subsurface interstitial F under the W(100) surface, 1.2 F atoms/nm², most stable site up to 2.15 Å deep
functional: rev-vdW-DF2
largest displacement of a host atom: 1.05 Å
strain energy of the host lattice: 2.73 eV

subsurface O interstitial in Cu(100), weakest-bound of 3 O_ads per cell (5.1 nm⁻²) taken to its lowest-energy O_sub site ≤ 2.15 Å deep, the rest remaining O_ads
functional: rev-vdW-DF2
largest displacement of a host atom (in the cell, from all its O atoms together): 1.08 Å
strain energy of the host lattice (in the cell, from all its O atoms together): 1.44 eV